Computed values

Formula, Case, Method, Remark, Spin-up minus spin-down s-electron count in the atomic PAW sphere [electrons], Atomic p spin population (PAW sphere) [electrons], d contribution to the atomic spin moment inside the PAW sphere [electrons]
InGaZnO₄ with an amorphous structure, "In atom (neighbours O at 2.07, 2.16, 2.18, 2.19, 2.33 and 2.36 Å; nearest metal Ga at 3.15 Å; 3.94 Å from the defect) at an O vacancy with one H 2.5 Å away (charge 0; as H on metal; the missing O was bonded to 2 In and 2 Zn; the metals nearest to the vacant site are In at 2.3 Å, Zn at 2.4 Å, Zn at 2.4 Å, In at 2.8 Å and Zn at 2.9 Å)", LAK on r2SCAN geometries, a learned potential made the glass; it may ionize in a larger cell; this form is never the stable one in HSE06, 0.007, 0.000, 0.000
Ga-Zn-O in the amorphous phase (Ga:Zn at. ratio 5:1), "Ga atom (neighbours O at 1.82, 1.83, 1.86 and 1.89 Å; nearest metal Ga at 2.90 Å; 4.24 Å from the defect) at an O vacancy with one H 2.5 Å away (charge 0; as H on metal; the missing O was bonded to 2 Ga and 1 Zn; the metals nearest to the vacant site are Ga at 1.7 Å, Ga at 1.8 Å, Zn at 2.4 Å, Ga at 2.9 Å and Ga at 3.1 Å)", HSE06 on r2SCAN geometries, a learned potential made the glass; this form is never the stable one in HSE06, 0.001, 0.002, 0.001